DFT results

[DD-PBE0 on HSE06 geometries] monoclinic hafnium oxide, Sr–C defect pair (Sr_Hf–C_O), charge -1, spin 1/2, on the O site with 3 Hf at a mean 2.08 Å, about C1 symmetry, nucleus: Hf with 6 O at 2.02 to 2.29 Å and 1 C at 2.25 Å, 2.25 Å from the atom with the most spin (remark: the isotropic part lacks core polarization): ¹⁷⁷Hf isotropic hyperfine parameter a_iso = -22.7 MHz, dipolar ¹⁷⁷Hf hyperfine coupling constant T (A∥ = a_iso + 2T) = 1.09 MHz